Simulation summary

A C atom (in C4H10Al; bonded to 3 H and C; one of 2 alike) of the adsorbed product of the step AlEt3 → AlEt2* + Et* on clean (100)-oriented TiN surface (coverage 0.86 per nm²) was studied in r2SCAN ΔSCF on r2SCAN+rVV10 geometries (remark: not checked against measurements; the product may have lower forms), where its initial-state part of the C 1s shift (relative to C bonded to 3 H and C in gaseous AlEt3, after adding the adsorbate-free surface's work function) equals -0.36 eV.